First-principles data

When the recoil ejection of H from the surface of HF-treated Si(111) (starting termination of one H per top Si, uptake of 0.9 HF per nm²) (single recoil event of 3.647 eV, H knocked outward at 0° to the surface normal, starting 0.69 Å below the highest atom, 1 H-Si bond to the substrate, 1.15 nm² supercell at 0 K) is calculated with r2SCAN molecular dynamics, the kinetic energy of the hydrogen atom's motion normal to the surface at 2.15 fs into the trajectory is 2.58 eV, the kinetic energy of the hydrogen atom's motion normal to the surface at 4.97 fs into the trajectory is 1.17 eV, the kinetic energy of the hydrogen atom's motion normal to the surface at 9.24 fs into the trajectory is 0.50 eV, the kinetic energy of the hydrogen atom's motion normal to the surface at 15.44 fs into the trajectory is 0.24 eV, the kinetic energy of the hydrogen atom's motion normal to the surface at 23.7 fs into the trajectory is 0.15 eV and the kinetic energy of the hydrogen atom's motion normal to the surface at 34.2 fs into the trajectory is 0.11 eV.